{"compound": "monoclinic LaCo2Zn2", "space_group": "C2/m, monoclinic", "method": "r²SCAN", "ΔHf [eV atom⁻¹]": -0.08}
{"compound": "orthorhombic CaIn2", "space_group": "Imma, orthorhombic", "method": "r²SCAN", "electric field gradient (EFG) Vzz at calcium nuclei [×10²¹ V/m²]": 0.32, "(Vxx − Vyy)/Vzz at the Ca site": 0.52, "modulus of the calcium nuclear quadrupole coupling e²Qq/h [MHz]": 0.314, "highest zero-field quadrupole resonance frequency of the Ca nuclei [MHz]": 0.065, "electric field gradient (EFG) Vzz at indium nuclei [×10²¹ V/m²]": 3.39, "(Vxx − Vyy)/Vzz at the In site": 0.49}